Simulation summary

TiAgB [Cmcm, orthorhombic] by r2SCAN meta-GGA -> crystallographic density Dx 7.317 g/cm³, ⟨dNN⟩ 2.183 Å, unit-cell edge length a 3.327 Å, length of lattice vector b 14.84 Å, unit-cell parameter c 3.061 Å, ⟨dNN⟩ (Ag site, 10-fold coordination) 2.800 Å
MoNi3 [Pmmm, orthorhombic] by r2SCAN meta-GGA -> crystallographic density Dx 9.682 g/cm³, ⟨dNN⟩ 2.464 Å, unit-cell edge length a 2.578 Å, length of lattice vector b 3.610 Å, unit-cell parameter c 5.013 Å, ⟨dNN⟩ (Ni site, 12-fold coordination) 2.541 Å